Task: estimate the HSE06 hybrid DFT result for LaAuS₂ [R3̄m].
Answer: calculated energy gap 3.21 eV

Q: What does r2SCAN meta-GGA give for Ru₄Rh₃Ni [P6̄m2]?
A: The formation energy per atom is 0.03 eV per atom.

Task: estimate the MGGAC result for Zn_In in InGa₅S₆ [P3m1] (1 in 4).
Answer: maximum local spin moment 0.128 μ_B

Q: What does GGA-PBEsol give for HfPdCuGa [F4̄3m]?
A: The mean density of states in a window of roughly ±0.4 eV centred on E_F is 0.374 states/eV per atom.

Q: What does r2SCAN meta-GGA give for a (100)-oriented BaMg₂PtAu surface [I4mm] (6.6 Å film) (remark: doubtful)?
A: The mean density of states in a window of roughly ±0.2 eV centred on E_F is 0.284 states/eV per atom.

Q: What does PET-OMat-S (machine-learned potential) give for a (100)-oriented PtSnSe surface [Pca2₁] (6.3 Å film)?
A: The E_surf is 0.68 J m⁻².

Q: What does r2SCAN+D3(BJ) give for Vac_V⁰ in VMo [Fd3̄m] (32-atom cell, V-rich)?
A: The energy of formation is 3.74 eV.

Q: What does GGA-PBEsol give for a (112̄0)-oriented Pb₃CdTe₄ surface [R3̄m] (11.2 Å film)?
A: The conduction band minimum below the vacuum level is 4.09 eV.

Task: estimate the HSE06 hybrid DFT result for BaAgI₃ [C2/m].
Answer: cell volume per atom 42.1 Å3/atom

Task: estimate the r2SCAN meta-GGA result for a (100)-oriented Na₂TlPO₄ surface [I4̄2m] (14.1 Å film).
Answer: calculated energy gap 2.74 eV

Q: What does revPBE0 give for V_S⁰ (site 1 of 6) in Zn₇S₆Te [Cm] (42-atom cell) (remark: doubtful: the step to a band edge, which was taken from another method's bands, may not hold here)?
A: The calculated largest gap near E_F is 2.792 eV and the calculated occupied-unoccupied gap is 2.792 eV.

Task: estimate the PBEsol+SOC result for the (0001) facet of NpBr₃ (neptunium tribromide) [P6₃/m] (8.7 Å film).
Answer: conduction band minimum below the vacuum level 4.46 eV